Computed values

With r2SCAN+D3(BJ), we obtain for a sheet of SnGeSSe3 (space group P21/m) (2 layers) an ionization potential of 6.12 eV.
Calculations on a tin-for-polonium substitution (SnPo) in Hg₂PoTe (space group P4/mmm) (1 in every 8 substituted) with r2SCAN+SOC yield a near-Fermi-level density of states (DOS, window half-width ≈ 0.4 eV) of 0.523 states/eV per atom.
Calculations on a neutral cesium monovacancy (VCs) in Cs₂Ag₂HfSe₄ (space group C222) (cell size N_atoms = 36) with DFT-r2SCAN yield a calculated widest gap in the density of states around E_F of 2.325 eV and a calculated electronic gap between occupied and empty levels of 0.000 eV.
With DFT-PBEsol, we obtain for a neutral Al-on-Ga antisite (site 5 of 6) in Ga6AlBAs8 (space group Pm) (64-atom cell, from the pure elements) a formation energy E_f of -0.24 eV.
Calculations on MgSn3Zn2O6 (space group Pmm2) with HSE06+D3 yield a calculated widest gap in the density of states around E_F of 1.199 eV and a calculated electronic gap between occupied and empty levels of 1.199 eV.
Calculations on a ScSH(11-20) slab (space group P-6m2) (3.5 Å thick film) with HSE03 yield an electron affinity of 5.44 eV.
With DFT (LDA), we obtain for a 2D form of ordered SnS₀.₅Se₀.₅ (space group Pmc2₁) (3-layer) (remark: doubtful) an ionization potential of 4.74 eV.
With DFT (LDA), we obtain for SrCa₅HfO₈ (space group Immm) an effective mass of electrons of 0.67 m_e.
With DFT-r2SCAN, we obtain for a Ca₆PdBi₂(10-10) slab (space group P-62m) (21.7 Å thick film) a vacuum work function of 2.84 eV.
With DFT-r2SCAN, we obtain for the (101) surface of Ta4WMn5 (space group P4/mmm) (11.8 Å film) a vacuum work function of 3.98 eV.
With DFT-r2SCAN, we obtain for a (101) surface slab of Sc₂Sb (thickness ~7 Å, Lu replacing the outermost Sc atoms) a near-Fermi-level density of states (DOS, window half-width ≈ 0.2 eV) of 1.355 states/eV per atom.
Calculations on a SrCaHgP₂(110) slab (space group Cmc2₁) (12.3 Å thick film) with sX-LDA yield a calculated bandgap of 1.00 eV.
Calculations on a zinc-for-calcium substitution (ZnCa) in Ca₃N₂ (calcium nitride) (space group R-3c) (1 in every 18 substituted) with r2SCAN+D3(BJ) yield a substitution energy E_sub of 1.56 eV.
Calculations on Zn2In3 (space group P63/mmc) with DFT-r2SCAN yield a lattice parameter along the a axis of 4.498 angstrom and a c-axis lattice parameter of 12.84 angstrom.
Calculations on a vanadium-for-tantalum substitution in TaPd₅Al (space group P4/mmm) (1 in every 4 substituted) with DFT-r2SCAN yield a lattice parameter along the a axis of 3.980 angstrom, a c-axis lattice parameter of 6.856 angstrom, a doped-site bond distance d_avg, averaged over the 12 nearest neighbours of 2.781 angstrom and an atomic volume change ΔΩ/Ω_0 of -0.418 %.
With DFT (LDA), we obtain for a BaCuAs(001) slab (space group P2₁3) (6.6 Å thick film) (remark: doubtful: it includes the strain energy of another functional's geometry) an E_surf of 0.74 J/m^2.